Computed values

[DFT-PBEsol] CaNiSi2 in Cmcm, (111) surface, no spin: work function = 4.1 eV
[DFT-r2SCAN] N3RuZr5 in P4/mmm, No. 123, (111) facet: work function = 3.2 eV